DFT results

formula  symmetry  case  theory  result
Zr3TiZn4  P4/mmm  -  r2SCAN  bulk elastic modulus 113 GPa
W5Ge3  I4/mcm  -  r2SCAN  volume 15.3 Å3/atom
Ba2P7Br  P21/m  -  r²SCAN+rVV10  magnetic moment per atom 0.00 Bohr magnetons per atom
orthorhombic MgCoNi(013) surface  Imma  -  r2SCAN  work function Φ 4.03 eV
orthorhombic LaPS(001) surface  Pnma  -  r2SCAN  ionization potential 5.10 eV
Li2TiV2O6  C2/m  double counting: following, kelvin: 600  r²SCAN+DMFT at 600 K  DMFT magnetic-ion character of the band-edge states (lesser of the two edge values, 0 if there is no gap or a broad band defines it) 47 %
monoclinic SrCdIn  C2/m  -  r2SCAN  magnetic moment per atom 0.00 Bohr magnetons per atom
orthorhombic Ga4Se3  Pnnm  -  HSE06  theoretical E_g^dir 1.09 eV
trigonal FeCo4Ga  P3m1  -  r²SCAN, from the optical spectrum  free-carrier plasma energy 6.19 eV
rhombohedral Li3Cd2In3  R3m  -  r²SCAN+rVV10  magnetic moment per atom 0.00 Bohr magnetons per atom
tetragonal InGaBi2  I-42d  -  PBEsol  magnetic moment per atom 0.00 Bohr magnetons per atom
tetragonal Y5AuTe4(110) surface  I4/m  -  r2SCAN  E_surf 0.58 J/m²